First-principles data

r²SCAN + SOC run on silver hexafluorogermanate (space group No. 14), hole carriers (remark: The holes are so heavy that they may hop rather than move in bands, which the calculation assumes) finished: Seebeck coefficient α for a doping density of 1e+18/cm³ at 300 K = 798 μV K⁻¹, Seebeck coefficient α for a doping density of 1e+19/cm³ at 300 K = 600 μV K⁻¹, Seebeck coefficient α for a doping density of 1e+20/cm³ at 300 K = 402 μV K⁻¹, Seebeck coefficient α for a doping density of 1e+21/cm³ at 300 K = 207 μV K⁻¹
r²SCAN + SOC run on PZT 20/80 (space group No. 35), negative charge carriers (e⁻) finished: Seebeck coefficient α for a doping density of 1e+18/cm³ at 300 K = -605 μV K⁻¹, Seebeck coefficient α for a doping density of 1e+19/cm³ at 300 K = -407 μV K⁻¹, Seebeck coefficient α for a doping density of 1e+20/cm³ at 300 K = -214 μV K⁻¹, Seebeck coefficient α for a doping density of 1e+21/cm³ at 300 K = -41 μV K⁻¹
HSE06 + SOC run on Cs₃ReO₅ (space group No. 63), hole carriers (remark: The holes are so heavy that they may hop rather than move in bands, which the calculation assumes) finished: Seebeck coefficient α for a doping density of 1e+18/cm³ at 300 K = 806 μV K⁻¹, Seebeck coefficient α for a doping density of 1e+19/cm³ at 300 K = 608 μV K⁻¹, Seebeck coefficient α for a doping density of 1e+20/cm³ at 300 K = 409 μV K⁻¹, Seebeck coefficient α for a doping density of 1e+21/cm³ at 300 K = 207 μV K⁻¹
r²SCAN + SOC run on Zn₃Al₂Se₆ (space group No. 146), negative charge carriers (e⁻) finished: Seebeck coefficient α for a doping density of 1e+18/cm³ at 300 K = -272 μV K⁻¹, Seebeck coefficient α for a doping density of 1e+19/cm³ at 300 K = -106 μV K⁻¹, Seebeck coefficient α for a doping density of 1e+20/cm³ at 300 K = -28 μV K⁻¹
hybrid DFT (HSE06) run on DyBi₂O₄Cl (space group No. 123), hole carriers finished: Seebeck coefficient α for a doping density of 1e+18/cm³ at 300 K = 563 μV K⁻¹, Seebeck coefficient α for a doping density of 1e+19/cm³ at 300 K = 366 μV K⁻¹, Seebeck coefficient α for a doping density of 1e+20/cm³ at 300 K = 180 μV K⁻¹, Seebeck coefficient α for a doping density of 1e+21/cm³ at 300 K = 65 μV K⁻¹
HSE06 + SOC run on BiInTe₃ (space group No. 11), negative charge carriers (e⁻) finished: Seebeck coefficient α for a doping density of 1e+18/cm³ at 300 K = -387 μV K⁻¹, Seebeck coefficient α for a doping density of 1e+19/cm³ at 300 K = -211 μV K⁻¹, Seebeck coefficient α for a doping density of 1e+20/cm³ at 300 K = -63 μV K⁻¹
r²SCAN + SOC run on half-Heusler ScNiBi, hole carriers (remark: The undoped crystal's own electrons and holes change the coefficient by 10 μV/K or more up to 10¹⁸ per cm³ at 300 K, up to 10²⁰ at 600 K and up to 10²⁰ at 900 K, and the second set's often at heavier doping and lower temperature too. Those values, of which some even have their sign reversed, hang on the gap, and on giving electrons and holes the same relaxation time. HSE06 gives these bands a gap of 0.18 eV) finished: Seebeck coefficient α for a doping density of 1e+18/cm³ at 300 K = 240 μV K⁻¹, Seebeck coefficient α for a doping density of 1e+19/cm³ at 300 K = 288 μV K⁻¹, Seebeck coefficient α for a doping density of 1e+20/cm³ at 300 K = 121 μV K⁻¹, Seebeck coefficient α for a doping density of 1e+21/cm³ at 300 K = 31 μV K⁻¹
HSE06 + SOC run on Cu4TiSe4 (space group I-42m), electrons finished: Seebeck coefficient α for a doping density of 1e+18/cm³ at 300 K = -595 μV K⁻¹, Seebeck coefficient α for a doping density of 1e+19/cm³ at 300 K = -397 μV K⁻¹, Seebeck coefficient α for a doping density of 1e+20/cm³ at 300 K = -207 μV K⁻¹, Seebeck coefficient α for a doping density of 1e+21/cm³ at 300 K = -66 μV K⁻¹